We ran RPBE on Y solute at the CSL-matched Cu(111)‖Ru(0001) interface (areal solute density 1/0.72 nm⁻², commensurate 13:12 surface cells, θ = 16.1°, ε(Ru) = -2.7%, -2.7%) (remark: not checked against measurements; an idealized interface, with no sites tried inside the Ru) and found that its solute binding energy at the most stable site relative to a substitutional site in bulk Cu, negative if bound is -0.81 eV.

When the band of the C-C stretch of CH3 bonded to C (mixed with the rock of CH3 bonded to C; antisymmetric N-C stretch of CH2 bonded to C and N; the 3rd highest in wavenumber of 3 such; one mode per cell) at the reacting site after the step O-H* + SiMe3(NEt2) → O-SiMe2(NEt2)* + CH4 on α-cristobalite SiO$_{2}$(101) surface with 4.9 single silanol groups per nm² (lateral cell size 1.6 nm²) is calculated with DFT-PBEsol (remark: not checked against measurements; the product may have lower forms; rough, from few k-points), the absolute IR intensity A per cell (E ∥ surface, both directions summed) is 13 km/mol.

When a free-standing (001) slab of monoclinic (P21/c) Hf$_{0.5}$Zr$_{0.5}$O$_{2}$ with 6 cation layers (planes alternating Hf and Zr, 2×1 in-plane supercell, unpassivated, 1 Ca substituting Hf plus 1 O vacancy per 53 Å² surface cell, dopants mid-film) is calculated with r2SCAN+rVV10 (remark: not checked against measurements; its sign can depend on which middle layer the dopants took), the change in the vacuum-level step ΔE$_{vac}$ due to doping (high-E$_{vac}$ minus low-E$_{vac}$ surface, labeled before doping) is 0.36 eV.

When a Cl atom (in Cl4Ta; bonded to Ta; one of 2 alike) of the adsorbed product of the step O-H* + TaCl5 → O-TaCl4* + HCl on hydroxylated monoclinic HfO$_{2}$(001) surface (7.6 bridging OH/nm²) (adsorbed at a surface density of 0.95 × 10¹⁴ per cm²) is calculated with r2SCAN ΔSCF on r2SCAN+rVV10 geometries (remark: not checked against measurements; the product may have lower forms), the Cl 2p3/2 CLS relative to gas-phase TaCl$_{5}$ (Cl bonded to Ta, averaged over 5 atoms) is -2.15 eV, the initial-state contribution to the Cl 2p3/2 XPS shift relative to Cl bonded to Ta in the isolated TaCl$_{5}$ molecule, averaged over 5 such atoms is -1.18 eV and the final-state (screening) contribution to the Cl 2p3/2 binding-energy shift relative to Cl bonded to Ta in gaseous TaCl$_{5}$, averaged over 5 such atoms is -0.97 eV.

When a Hf atom (bonded to 6 O at 1.94 to 2.23 Å; 2.9 Å from the defect's centre; 3.0 Å into the monoclinic HfO2(010) from the electrode's outer plane) at H on O's site (2.0 Å into the monoclinic HfO2(010) from the electrode's outer plane) in a stack of monoclinic HfO$_{2}$(010) sandwiched between TiN(001) electrodes with an excess of 7.5 O atoms/nm² is calculated with r2SCAN ΔSCF (remark: atoms' shifts narrowly missed their lab check; one small model of the interface; includes a wider rearrangement of the stack; atoms move off their sites; the frozen core made Hf's shifts 21% too large in test molecules), the E$_{B}$(Hf 4f, with defect) − E$_{B}$(Hf 4f, same atom without defect) is 0.02 eV.

We ran PBEsol on HSE06 geometries on Ni on Si's site in Si2N2O [Cmc21] (charge +1, spin 5/2, about C1 symmetry, nucleus: Si with 1 O at 1.61 Å and 3 N at 1.71 to 1.75 Å, 3.04 Å from the atom with the most spin, mean of 2 alike) (remark: the isotropic part lacks core polarization) and found that its isotropic part of the ²⁹Si hyperfine tensor is 2.23 MHz and its b(²⁹Si) (A∥ = a + 2b) is -0.37 MHz.

When Mg_Ti at the 180° domain wall parallel to (100) in the tetragonal phase of BaTiO$_{3}$ (a and b fixed to the SrTiO$_{3}$ lattice, q = -2, defect site (0.5, 0.5, 0.5) in the paraelectric reference cell, 65 Å² of wall per defect) is calculated with r2SCAN+rVV10, the minimum Mg bond length at the lowest-energy domain-wall site is 2.03 angstrom, the Bader partial charge of the magnesium atom at its most favorable site at the domain wall is 1.75 e, the minimum bond length at Mg in the domain where the defect is lowest in energy is 2.03 angstrom and the Bader atomic charge of Mg in the domain where it is most stable is 1.75 e.

When tungsten diffusion along the [001]-tilt Σ13 (510) symmetric grain boundary in bcc Mo is calculated with RPBE (remark: the same calculation in r2SCAN missed its lab check), the segregation energy relative to the most stable site in bulk Mo (negative = favourable) is 0.00 eV.